DFT results

According to PBEsol, the (11-20) surface of SrPdGa2 in R-3m (8.6 Å film) has a density of states within about 0.2 eV of the Fermi energy of 0.732 states/eV per atom.
According to r2SCAN, the (001) surface of LaPb in I41/amd (5.5 Å film) has a density of states within about 0.2 eV of the Fermi energy of 1.067 states/eV per atom.
At the vdW-DF-cx level, a (311) slab of L12 CrPt3 in Pm-3m, cubic (film 5.8 angstroms in thickness) shows a density of states within about 0.2 eV of the Fermi energy of 1.214 states/eV per atom, a degree of spin polarisation around EF of 46.26 % and a largest atomic spin magnetic moment of 3.085 μ_B.
At the r2SCAN+rVV10 level, a (100) slab of Ti2NbPd8 in C2/m, monoclinic (film 13.2 angstroms in thickness) shows a density of states within about 0.2 eV of the Fermi energy of 0.661 states/eV per atom.
According to PBEsol, a (100)-oriented slab of YZrGe (thickness t ≈ 8 Å (ordered-cell indices)) has a density of states within about 0.2 eV of the Fermi energy of 1.041 states/eV per atom.
According to r2SCAN, the (110) surface of CoPt8 in I4/mmm (5.8 Å film) has a density of states within about 0.2 eV of the Fermi energy of 1.217 states/eV per atom, a degree of spin polarisation around EF of -1.63 % and a largest atomic spin magnetic moment of 2.331 μ_B.
At the HSE06 level, a (010) slab of Ba2Ir2BGe2 in C2/m, monoclinic (film 10.7 angstroms in thickness) shows a density of states within about 0.2 eV of the Fermi energy of 0.332 states/eV per atom.
At the PBEsol level, a (10-11)-oriented slab of Ti3In2 (around 8 Å thick, {411} surface in the parent cubic setting, substitutional Cd on the outermost In sites) shows a density of states within about 0.2 eV of the Fermi energy of 1.294 states/eV per atom, a degree of spin polarisation around EF of -8.39 % and a largest atomic spin magnetic moment of 0.980 μ_B.